Simulation summary

Q: What does r2SCAN+rVV10 give for one H2O molecule in compacted amorphous SiO2 (at rest in the lowest-energy site of one cell, centered 2.16 Å from the nearest atom of the pristine glass, shortest contact H–O 1.71 Å) (remark: the glass is a bond-switching model)?
A: The highest harmonic frequency from the guest-only partial Hessian is 3580 cm⁻¹, the 2nd highest harmonic frequency from the guest-only partial Hessian is 3350 cm⁻¹, the 3rd highest harmonic vibrational wavenumber of the guest in the rigid glass is 1630 cm⁻¹, the harmonic vibrational frequency of the guest's 4th highest mode with the glass atoms frozen is 940 cm⁻¹, the harmonic vibrational frequency of the guest's 5th highest mode with the glass atoms frozen is 770 cm⁻¹ and the harmonic vibrational frequency of the guest's 6th highest mode with the glass atoms frozen is 560 cm⁻¹.

Task: estimate the r2SCAN+rVV10 result for one CO molecule in porous OSG (SiCOH) network of composition Si27C18O45H54 with three Si atoms for every two methyl groups (at rest in the lowest-energy site of one cell, centered 2.96 Å from the nearest atom of the pristine glass, shortest contact O–H 2.93 Å) (remark: the glass is a bond-switching model).
Answer: highest harmonic frequency from the guest-only partial Hessian 2190 cm⁻¹, 2nd highest harmonic frequency from the guest-only partial Hessian 100 cm⁻¹, 3rd highest harmonic vibrational wavenumber of the guest in the rigid glass 80 cm⁻¹, harmonic vibrational frequency of the guest's 4th highest mode with the glass atoms frozen 70 cm⁻¹, harmonic vibrational frequency of the guest's 5th highest mode with the glass atoms frozen 50 cm⁻¹ and harmonic vibrational frequency of the guest's 6th highest mode with the glass atoms frozen 30 cm⁻¹